(110) zinc-blende mercury telluride surface, 9.2 Å film / PBE / E_vac − E_VBM 4.84 eV [expt.: HgTe (F-43m): ionisation energy = 5.5 eV (photoelectric threshold)]
ordered InSe0.75S0.25 (Pmn21, no. 31), 2D sheet, 2 layers / RPBE+D3 (remark: doubtful) / E_vac − E_VBM 5.58 eV
(0001) Cu3InO2 surface (R-3m, no. 166), 13.0 Å film / PBEsol / E_vac − E_VBM 4.30 eV
YbTe (Fm-3m), (001) surface, 9.3 Å film / r²SCAN+D4 (remark: 4f levels left out) / E_vac − E_VBM 4.89 eV